Relaxed structures from a DFT study of these cases, among others:
- the reaction OH(surface) + HF(g) → F(surface) + H2O(g) on a rearranged form of amorphous SiO2 with OH, after replacing 0.7 OH per nm² by F
- the reaction OH(surface) + 1/2 F2(g) → F(surface) + 1/2 O2(g) + 1/2 H2(g) on a rearranged form of amorphous SiO2 with OH, after replacing 0.7 OH per nm² by F
- the reaction OH(surface) + HF(g) → F(surface) + H2O(g) on a rearranged form of amorphous SiO2 with OH, after replacing 1.4 OH per nm² by F
- the reaction OH(surface) + 1/2 F2(g) → F(surface) + 1/2 O2(g) + 1/2 H2(g) on a rearranged form of amorphous SiO2 with OH, after replacing 1.4 OH per nm² by F
- the reaction OH(surface) + HF(g) → F(surface) + H2O(g) on a rearranged form of amorphous SiO2 with OH, after replacing 2.8 OH per nm² by F
- the reaction OH(surface) + 1/2 F2(g) → F(surface) + 1/2 O2(g) + 1/2 H2(g) on a rearranged form of amorphous SiO2 with OH, after replacing 2.8 OH per nm² by F
- the reaction OH(surface) + HF(g) → F(surface) + H2O(g) on a rearranged form of amorphous SiO2 with OH, after replacing 4.1 OH per nm² by F
- the reaction OH(surface) + 1/2 F2(g) → F(surface) + 1/2 O2(g) + 1/2 H2(g) on a rearranged form of amorphous SiO2 with OH, after replacing 4.1 OH per nm² by F

They can include metastable forms and reference structures, such as a clean host or a free molecule. Learned potentials proposed many of the starting structures, and made any amorphous part.

The surface at one coverage (FH11O59Si29), relaxed in r2SCAN+rVV10 with the first 34 atoms held:
100
Lattice="12.0481 0 0 -0.1842 12.0409 0 0 0 30" pbc="T T F"
H 6.495 8.504 2
H 1.397 2.37 2.221
H 5.891 4.253 2.189
H 11.44 11.547 2.236
O 0.269 11.591 2.618
O 0.771 2.226 2.933
O 8.161 3.645 3.092
H 10.633 4.226 3.212
Si 6.606 3.958 3.436
Si 6.571 8.685 3.449
Si 0.771 0.764 3.654
O 7.192 10.182 3.744
H 2.94 4.14 3.884
Si 9.444 3.98 4.027
O 5.941 2.668 4.147
O 7.549 7.546 4.092
O 5.076 8.57 4.086
O 2.237 0.405 4.21
O 6.488 5.182 4.481
O 9.145 0.083 4.704
O 11.695 0.874 4.784
O 9.067 5.368 4.81
O 3.884 10.753 4.875
O 9.703 2.679 4.951
Si 7.654 6.183 4.968
Si 7.948 10.878 5
Si 3.326 0.06 5.347
Si 10.2 1.178 5.301
Si 4.285 9.267 5.312
O 8.806 9.659 5.647
O 2.968 8.441 5.835
O 6.863 11.426 6.101
O 5.329 9.28 6.562
O 2.308 11.819 6.685
Si 2.844 4.255 5.334
O 4.434 1.176 5.632
Si 5.252 2.551 5.595
O 2.692 5.834 5.584
O 1.644 3.412 6.05
O 4.246 3.75 5.967
O 7.451 6.459 6.527
O 6.473 2.635 6.611
Si 2.991 7.019 6.616
O 10.248 1.138 6.937
Si 9.237 9.623 7.236
O 4.478 6.9 7.272
O 11.495 3.358 7.533
O 10.714 10.21 7.524
Si 1.061 3.2 7.556
O 8.819 3.269 7.67
O 9.188 8.081 7.715
Si 7.012 11.559 7.716
O 1.871 6.963 7.764
Si 5.216 8.243 7.835
Si 7.386 2.543 7.9
Si 10.208 2.458 7.898
Si 7.936 7.082 7.92
O 1.444 1.735 8.129
O 8.136 10.462 8.104
Si 2.082 0.231 8.179
O 7.721 0.981 8.171
O 1.63 4.395 8.498
O 6.654 7.907 8.474
O 5.603 11.377 8.486
O 0.84 11.172 8.725
Si 1.433 5.94 8.937
O 8.373 5.944 8.956
O 4.291 8.836 9.009
Si 11.46 10.424 8.973
O 3.407 0.307 9.114
O 6.598 3.165 9.161
O 11.94 6.311 9.274
O 10.232 2.074 9.492
O 11.569 8.943 9.633
Si 4.668 11.918 9.71
H 10.608 0.182 9.824
O 10.565 11.284 9.998
O 2.324 6.229 10.264
Si 11.441 7.48 10.3
O 5.58 1.103 10.475
Si 8.878 5.833 10.489
Si 6.482 2.439 10.619
Si 4.205 9.129 10.596
O 9.494 4.351 10.71
Si 9.506 2.739 10.806
O 9.96 7.02 10.769
O 4.46 10.716 10.777
O 8.036 2.114 11.033
O 2.733 8.725 11.137
H 7.033 6.74 11.372
O 5.315 8.229 11.396
O 7.601 5.965 11.492
Si 2.036 7.298 11.468
O 0.424 7.47 11.567
O 5.792 3.422 11.688
H 6.245 4.266 11.816
F 10.404 2.328 12.025
H 5.003 7.903 12.247
O 2.725 6.802 12.847
H 2.53 5.923 13.175

The surface at one coverage (F2H10O58Si29), relaxed in r2SCAN+rVV10 with the first 34 atoms held:
99
Lattice="12.0481 0 0 -0.1842 12.0409 0 0 0 30" pbc="T T F"
H 6.495 8.504 2
H 1.397 2.37 2.221
H 5.891 4.253 2.189
H 11.44 11.547 2.236
O 0.269 11.591 2.618
O 0.771 2.226 2.933
O 8.161 3.645 3.092
H 10.633 4.226 3.212
Si 6.606 3.958 3.436
Si 6.571 8.685 3.449
Si 0.771 0.764 3.654
O 7.192 10.182 3.744
H 2.94 4.14 3.884
Si 9.444 3.98 4.027
O 5.941 2.668 4.147
O 7.549 7.546 4.092
O 5.076 8.57 4.086
O 2.237 0.405 4.21
O 6.488 5.182 4.481
O 9.145 0.083 4.704
O 11.695 0.874 4.784
O 9.067 5.368 4.81
O 3.884 10.753 4.875
O 9.703 2.679 4.951
Si 7.654 6.183 4.968
Si 7.948 10.878 5
Si 3.326 0.06 5.347
Si 10.2 1.178 5.301
Si 4.285 9.267 5.312
O 8.806 9.659 5.647
O 2.968 8.441 5.835
O 6.863 11.426 6.101
O 5.329 9.28 6.562
O 2.308 11.819 6.685
Si 2.842 4.254 5.333
O 4.434 1.176 5.632
Si 5.252 2.552 5.595
O 2.686 5.833 5.586
O 1.64 3.41 6.044
O 4.244 3.751 5.966
O 7.461 6.456 6.528
O 6.471 2.635 6.612
Si 2.999 7.017 6.614
O 10.248 1.14 6.937
Si 9.242 9.629 7.234
O 4.492 6.895 7.255
O 11.491 3.364 7.529
O 10.716 10.225 7.517
Si 1.056 3.203 7.551
O 8.815 3.268 7.672
O 9.201 8.086 7.711
Si 7.01 11.557 7.717
O 1.893 6.963 7.776
Si 5.228 8.234 7.829
Si 7.382 2.544 7.903
Si 10.207 2.46 7.898
Si 7.953 7.083 7.918
O 1.435 1.736 8.122
O 8.138 10.463 8.103
Si 2.083 0.238 8.176
O 7.713 0.98 8.174
O 1.636 4.393 8.49
O 6.667 7.906 8.464
O 5.602 11.364 8.49
O 0.846 11.178 8.727
Si 1.452 5.934 8.943
O 8.396 5.951 8.957
O 4.302 8.792 9.026
Si 11.463 10.433 8.965
O 3.412 0.328 9.102
O 6.593 3.169 9.161
O -0.084 6.314 9.283
O 10.236 2.077 9.491
O 11.572 8.949 9.614
Si 4.665 11.928 9.705
H 10.613 0.187 9.83
O 10.566 11.287 9.995
O 2.351 6.212 10.269
Si 11.461 7.492 10.296
O 5.595 1.098 10.473
Si 8.901 5.839 10.491
Si 6.484 2.444 10.621
Si 4.275 9.129 10.603
O 9.52 4.358 10.709
Si 9.516 2.746 10.808
O 9.985 7.025 10.774
O 4.426 10.73 10.773
O 8.041 2.132 11.032
O 2.865 8.641 11.231
H 7.013 6.704 11.328
O 5.515 8.344 11.332
O 7.621 5.968 11.489
Si 2.057 7.262 11.475
O 0.461 7.515 11.549
O 5.776 3.405 11.694
H 6.215 4.249 11.861
F 10.409 2.321 12.023
H 5.684 8.6 12.243
F 2.546 6.641 12.83

The surface at one coverage (F2H10O58Si29), relaxed in r2SCAN+rVV10 with the first 34 atoms held:
99
Lattice="12.0481 0 0 -0.1842 12.0409 0 0 0 30" pbc="T T F"
H 6.495 8.504 2
H 1.397 2.37 2.221
H 5.891 4.253 2.189
H 11.44 11.547 2.236
O 0.269 11.591 2.618
O 0.771 2.226 2.933
O 8.161 3.645 3.092
H 10.633 4.226 3.212
Si 6.606 3.958 3.436
Si 6.571 8.685 3.449
Si 0.771 0.764 3.654
O 7.192 10.182 3.744
H 2.94 4.14 3.884
Si 9.444 3.98 4.027
O 5.941 2.668 4.147
O 7.549 7.546 4.092
O 5.076 8.57 4.086
O 2.237 0.405 4.21
O 6.488 5.182 4.481
O 9.145 0.083 4.704
O 11.695 0.874 4.784
O 9.067 5.368 4.81
O 3.884 10.753 4.875
O 9.703 2.679 4.951
Si 7.654 6.183 4.968
Si 7.948 10.878 5
Si 3.326 0.06 5.347
Si 10.2 1.178 5.301
Si 4.285 9.267 5.312
O 8.806 9.659 5.647
O 2.968 8.441 5.835
O 6.863 11.426 6.101
O 5.329 9.28 6.562
O 2.308 11.819 6.685
Si 2.841 4.254 5.332
O 4.435 1.176 5.632
Si 5.252 2.552 5.595
O 2.687 5.833 5.584
O 1.638 3.411 6.042
O 4.242 3.75 5.967
O 7.462 6.454 6.529
O 6.47 2.638 6.613
Si 2.998 7.017 6.613
O 10.248 1.141 6.938
Si 9.242 9.628 7.234
O 4.491 6.895 7.256
O 11.49 3.367 7.53
O 10.718 10.223 7.515
Si 1.056 3.203 7.55
O 8.815 3.269 7.672
O 9.201 8.085 7.711
Si 7.01 11.557 7.717
O 1.891 6.964 7.774
Si 5.227 8.234 7.83
Si 7.382 2.545 7.904
Si 10.207 2.462 7.898
Si 7.953 7.082 7.918
O 1.433 1.736 8.121
O 8.139 10.464 8.104
Si 2.082 0.239 8.176
O 7.712 0.98 8.174
O 1.639 4.392 8.49
O 6.667 7.905 8.464
O 5.602 11.362 8.491
O 0.847 11.177 8.728
Si 1.454 5.934 8.942
O 8.396 5.952 8.96
O 4.3 8.791 9.027
Si 11.463 10.433 8.964
O 3.412 0.331 9.102
O 6.595 3.17 9.163
O -0.083 6.313 9.283
O 10.237 2.076 9.491
O 11.573 8.949 9.614
Si 4.665 11.928 9.704
H 10.613 0.188 9.827
O 10.566 11.287 9.992
O 2.356 6.211 10.266
Si 11.464 7.492 10.296
O 5.596 1.098 10.47
Si 8.902 5.84 10.494
Si 6.487 2.443 10.623
Si 4.285 9.13 10.605
O 9.521 4.358 10.711
Si 9.518 2.745 10.809
O 9.989 7.025 10.775
O 4.424 10.732 10.774
O 8.044 2.129 11.034
O 2.883 8.63 11.243
H 7.012 6.702 11.336
O 5.54 8.36 11.324
O 7.625 5.969 11.494
Si 2.062 7.257 11.477
O 0.467 7.52 11.547
O 5.78 3.399 11.7
H 6.225 4.238 11.879
F 10.413 2.321 12.024
H 5.76 8.669 12.207
F 2.54 6.625 12.831

The surface at one coverage (F4H8O56Si29), relaxed in r2SCAN+rVV10 with the first 34 atoms held:
97
Lattice="12.0481 0 0 -0.1842 12.0409 0 0 0 30" pbc="T T F"
H 6.495 8.504 2
H 1.397 2.37 2.221
H 5.891 4.253 2.189
H 11.44 11.547 2.236
O 0.269 11.591 2.618
O 0.771 2.226 2.933
O 8.161 3.645 3.092
H 10.633 4.226 3.212
Si 6.606 3.958 3.436
Si 6.571 8.685 3.449
Si 0.771 0.764 3.654
O 7.192 10.182 3.744
H 2.94 4.14 3.884
Si 9.444 3.98 4.027
O 5.941 2.668 4.147
O 7.549 7.546 4.092
O 5.076 8.57 4.086
O 2.237 0.405 4.21
O 6.488 5.182 4.481
O 9.145 0.083 4.704
O 11.695 0.874 4.784
O 9.067 5.368 4.81
O 3.884 10.753 4.875
O 9.703 2.679 4.951
Si 7.654 6.183 4.968
Si 7.948 10.878 5
Si 3.326 0.06 5.347
Si 10.2 1.178 5.301
Si 4.285 9.267 5.312
O 8.806 9.659 5.647
O 2.968 8.441 5.835
O 6.863 11.426 6.101
O 5.329 9.28 6.562
O 2.308 11.819 6.685
Si 2.845 4.253 5.33
O 4.431 1.179 5.633
Si 5.253 2.554 5.596
O 2.681 5.831 5.584
O 1.65 3.398 6.033
O 4.249 3.757 5.963
O 7.465 6.457 6.533
O 6.466 2.635 6.618
Si 2.994 7.016 6.61
O 10.247 1.133 6.933
Si 9.23 9.621 7.233
O 4.485 6.894 7.257
Si 1.054 3.197 7.536
O 11.494 3.358 7.492
O 10.714 10.209 7.512
O 8.822 3.267 7.645
O 9.186 8.085 7.725
Si 7.016 11.566 7.717
O 1.888 6.966 7.773
Si 5.215 8.237 7.826
Si 10.214 2.455 7.897
Si 7.392 2.551 7.901
Si 7.937 7.078 7.935
O 1.441 1.737 8.119
O 8.145 10.471 8.107
Si 2.09 0.246 8.175
O 7.714 0.985 8.172
O 1.638 4.389 8.473
O 6.649 7.909 8.473
O 5.608 11.362 8.489
O 0.853 11.177 8.735
Si 1.457 5.925 8.934
Si 11.496 10.4 8.926
O 8.371 5.963 8.995
O 4.267 8.813 9.002
O 3.417 0.326 9.103
O 6.614 3.176 9.164
O -0.078 6.305 9.282
O 10.258 2.12 9.48
O 11.597 8.943 9.615
Si 4.677 11.937 9.702
F 10.61 11.286 9.881
O 2.362 6.2 10.257
Si 11.477 7.48 10.299
O 5.607 1.105 10.463
Si 8.916 5.833 10.518
Si 6.511 2.445 10.623
Si 4.258 9.146 10.579
O 9.533 4.357 10.717
Si 9.544 2.737 10.803
O 9.997 7.034 10.773
O 4.433 10.732 10.766
O 8.063 2.127 11.03
F 5.479 8.407 11.272
O 2.906 8.601 11.258
Si 2.073 7.229 11.481
O 0.482 7.512 11.545
O 7.68 5.947 11.569
H 7.171 6.764 11.593
O 5.797 3.397 11.7
H 6.248 4.226 11.901
F 10.428 2.327 12.029
F 2.543 6.585 12.828

The surface at one coverage (F6H6O54Si29), relaxed in r2SCAN+rVV10 with the first 34 atoms held:
95
Lattice="12.0481 0 0 -0.1842 12.0409 0 0 0 30" pbc="T T F"
H 6.495 8.504 2
H 1.397 2.37 2.221
H 5.891 4.253 2.189
H 11.44 11.547 2.236
O 0.269 11.591 2.618
O 0.771 2.226 2.933
O 8.161 3.645 3.092
H 10.633 4.226 3.212
Si 6.606 3.958 3.436
Si 6.571 8.685 3.449
Si 0.771 0.764 3.654
O 7.192 10.182 3.744
H 2.94 4.14 3.884
Si 9.444 3.98 4.027
O 5.941 2.668 4.147
O 7.549 7.546 4.092
O 5.076 8.57 4.086
O 2.237 0.405 4.21
O 6.488 5.182 4.481
O 9.145 0.083 4.704
O 11.695 0.874 4.784
O 9.067 5.368 4.81
O 3.884 10.753 4.875
O 9.703 2.679 4.951
Si 7.654 6.183 4.968
Si 7.948 10.878 5
Si 3.326 0.06 5.347
Si 10.2 1.178 5.301
Si 4.285 9.267 5.312
O 8.806 9.659 5.647
O 2.968 8.441 5.835
O 6.863 11.426 6.101
O 5.329 9.28 6.562
O 2.308 11.819 6.685
Si 2.832 4.3 5.311
O 4.432 1.187 5.633
Si 5.244 2.574 5.617
O 2.638 5.861 5.619
O 4.224 3.776 5.942
O 1.6 3.464 5.952
O 7.482 6.426 6.539
Si 2.903 7.05 6.657
O 6.347 2.7 6.778
O 10.262 1.119 6.921
Si 9.212 9.652 7.239
O 4.389 6.896 7.318
O 11.469 3.388 7.401
Si 1.033 3.307 7.463
O 8.819 3.252 7.57
O 10.649 10.304 7.584
O 1.697 7.082 7.736
O 9.209 8.111 7.676
Si 6.969 11.526 7.706
Si 10.222 2.474 7.833
Si 5.224 8.205 7.826
Si 7.426 2.519 7.94
Si 8.001 7.065 7.918
Si 2.074 0.375 8.137
O 7.741 0.935 8.079
O 1.565 1.909 8.052
O 8.061 10.408 8.118
O 1.514 4.546 8.386
O 6.659 7.803 8.461
O 5.554 11.36 8.46
O 0.659 11.544 8.725
Si 1.024 6.041 8.786
O 11.45 6.155 8.759
O 8.704 6.011 8.922
O 4.314 8.818 9.003
Si 11.315 10.775 8.997
O 3.381 0.354 9.097
O 10.325 2.125 9.397
O 6.952 2.968 9.419
Si 10.126 6.121 9.704
Si 4.616 11.889 9.688
O 10.226 11.629 9.84
O 11.633 9.456 9.88
O 1.58 6.373 10.26
O 5.613 0.99 10.48
Si 9.886 0.986 10.453
F 10.215 4.828 10.596
Si 4.181 9.115 10.578
Si 6.923 1.915 10.664
O 10.12 7.424 10.654
O 8.297 1.048 10.766
O 4.325 10.707 10.751
O 2.767 8.595 11.123
Si 11.102 8.606 11.145
F 5.331 8.393 11.367
Si 1.761 7.395 11.493
F 10.642 1.25 11.8
O 0.332 8.005 11.918
F 6.755 2.733 11.986
F 10.296 9.52 12.127
F 2.34 6.594 12.706
